{"formula": "SrRuRhP2", "sg": "#119", "case": "hafnium-on-strontium substitution (Hf_{Sr}), 1/5 substitution", "xc": "PBEsol", "N(E) within ~0.4 eV of EF [states/eV per atom]": 0.447}
{"formula": "Ba2CaReO6", "sg": "#225", "xc": "PBEsol", "N(E) within ~0.4 eV of EF [states/eV per atom]": 0.451}